First-principles data

When a Mo atom (bonded to 2 O and 2 Cl, and to 2 N of the surface) of intact adsorbed MoO2Cl2 on (10-10) surface of AlN with one NH2 group bound to each outermost aluminum atom and one hydrogen atom to each outermost nitrogen atom (adsorbate coverage of 1.08 per nm²) is calculated with r2SCAN+rVV10, the height h above the top non-H atom of the adsorbate-free slab is 1.6 angstrom. We ran r2SCAN+rVV10 on an N atom (bonded to 2 C and Ta; N-C 1.45 to 1.46 Å, N-Ta 1.94 Å; one of 2 alike) of intact adsorbed Ta(NMe2)5 on monoclinic HfO2(-111) fluorinated to 18.3 F atoms/nm² (adsorbate coverage of 0.76 per nm²) (remark: the surface is metastable, as it has a lower form; a bond of the surface opens) and found that its height h above the top non-H atom of the adsorbate-free slab is 4.0 angstrom. We ran r2SCAN+rVV10 on a Cl atom (in Cl5W; bonded to W; Cl-W 2.37 Å) of reacted WCl6 (split into Cl5W (on Co and Si) and Cl (on Si)) on clean CoSi2(111) with the surface stacking sequence Si/Co/Si (adsorbate coverage of 0.91 per nm²) (remark: other products may be lower) and found that its height h above the top non-H atom of the adsorbate-free slab is 4.3 angstrom. We ran r2SCAN+rVV10 on an F atom (in F4S; bonded to S, and to La of the surface; F-S 1.85 Å, F-surface La 2.73 Å) of reacted SF6 (split into F4S (on La) and 2 × F (on La)) on adsorbate-free hexagonal La2O3(0001) (adsorbate coverage of 0.83 per nm²) (remark: other products may be lower) and found that its height h above the top non-H atom of the adsorbate-free slab is 1.5 angstrom. When an F atom (bonded to C, and to Zr of the surface; F-C 1.49 Å, F-surface Zr 2.51 Å) of intact adsorbed hexafluorobutadiene on pristine monoclinic ZrO2(-111) (adsorbate coverage of 0.75 per nm²) is calculated with r2SCAN+rVV10 (remark: at best metastable, as a reacted form is lower), the height h above the top non-H atom of the adsorbate-free slab is 1.0 angstrom. When a Cl atom (bonded to Mo, and to Y of the surface; Cl-Mo 2.42 Å, Cl-surface Y 3.08 Å) of intact adsorbed MoO2Cl2 on bare bixbyite Y2O3(111) (coverage 0.52 per nm²) is calculated with r2SCAN+rVV10 (remark: partly dissociated, with a bond stretched by over 18%; at best metastable, as a reacted form is lower), the height h above the top non-H atom of the adsorbate-free slab is 1.5 angstrom. When an O atom (bonded to C, and to Al of the surface; O-C 1.24 Å, O-surface Al 1.95 Å) of intact adsorbed dicobalt hexacarbonyl tert-butylacetylene on pristine α-Al2O3(0001) (adsorbate coverage of 0.73 per nm²) is calculated with r2SCAN+rVV10 (remark: a bond of the surface opens), the height h above the top non-H atom of the adsorbate-free slab is 1.8 angstrom. When an N atom (in C8H24N4Ta; bonded to 2 C and Ta; N-C 1.44 to 1.46 Å, N-Ta 2.10 Å; one of 2 alike) of the adsorbed product of the step O-H* + Ta(NMe2)5 → O-Ta(NMe2)4* + HNMe2 on hydroxylated wurtzite ZnO(0001), with 5.6 bridging OH per nm² (coverage 0.92 per nm²) is calculated with r2SCAN+rVV10 (remark: the slab has an unscreened polarization field; the product may have lower forms), the height h above the top non-H atom of the adsorbate-free slab is 3.1 angstrom.